We ran r²SCAN-D4//ωB97X-D3(BJ) on the gas-phase ligand exchange RhCl3 + Al(CH3)3 → Rh(CH3)Cl2 + Al(CH3)2Cl (remark: not checked against measurements; a ground state's spin is unsure) and found that its enthalpy change of the reaction at 298 K is -172.7 kJ mol⁻¹.

We ran RPBE//PBE0-D3(BJ) on the gas-phase reaction Al(CH3CH(CH2)CH3)2(CH3O) → Al(CH3CH(CH2)CH3)2 + CH3O (remark: not checked against measurements) and found that its reaction enthalpy ΔrH at T = 298 K is 417.5 kJ mol⁻¹.

We ran RPBE//PBE0-D3(BJ) on the gas-phase reaction WOCl → WCl + O (remark: not checked against measurements) and found that its reaction enthalpy ΔrH at T = 298 K is 735.8 kJ mol⁻¹.

We ran ωB97M-V//PBE0-D3(BJ) on the gas-phase reaction Cu(hfac) + H2O → Cu(OH) + Hhfac (hfac: hexafluoroacetylacetonato) (remark: not checked against measurements) and found that its reaction enthalpy ΔHr at T = 298 K is 132.4 kJ mol⁻¹, its ΔrG (298 K, 1 bar) is 124 kJ mol⁻¹, its ΔrG (500 K, 1 bar) is 118 kJ mol⁻¹ and its ΔrG (700 K, 1 bar) is 113 kJ mol⁻¹.